{"formula": "Y2CuAu", "sg": "Fm-3m", "case": "on the lattice of Y2CuGa", "xc": "WC", "DOS within ~0.2 eV of EF [states/eV per atom]": 0.558, "average band velocity magnitude at EF [10⁵ m/s]": 4.392}